DFT results

[r2SCAN+rVV10] a free-standing (100) film of 6 cation layers cut from antipolar orthorhombic (Pbca) ZrO2, indexed on a 10.1 × 5.3 × 5.1 Å cell, with 3 H2O taken up on each face per 27 Å² cell (remark: not checked against measurements): average Bader charge per cation in cation layer 1 from each surface, both sides averaged = 2.69 e, average Bader charge per cation in cation layer 2 from each surface, both sides averaged = 2.68 e, average Bader charge per cation in cation layer 3 from each surface, both sides averaged = 2.68 e
[r2SCAN+rVV10] a free-standing (-111) film of 10 cation layers cut from monoclinic (P21/c) Hf0.5Zr0.5O2, Hf and Zr in alternate planes, bare (remark: not checked against measurements): mean cation q_Bader (cation layer 1 from the higher-E_vac face) = 2.63 e, mean cation q_Bader (cation layer 2 from the higher-E_vac face) = 2.67 e, mean cation q_Bader (cation layer 3 from the higher-E_vac face) = 2.66 e, mean cation q_Bader (cation layer 4 from the higher-E_vac face) = 2.67 e, mean cation q_Bader (cation layer 5 from the higher-E_vac face) = 2.67 e, mean cation q_Bader (cation layer 6 from the higher-E_vac face) = 2.66 e
[r2SCAN+rVV10] a free-standing (100) film of 6 cation layers cut from antipolar orthorhombic (Pbca) HfO2, indexed on a 10.0 × 5.2 × 5.0 Å cell, with 1 H2O taken up on each face per 26 Å² cell (remark: not checked against measurements): average Bader charge per cation in cation layer 1 from each surface, both sides averaged = 2.62 e, average Bader charge per cation in cation layer 2 from each surface, both sides averaged = 2.65 e, average Bader charge per cation in cation layer 3 from each surface, both sides averaged = 2.66 e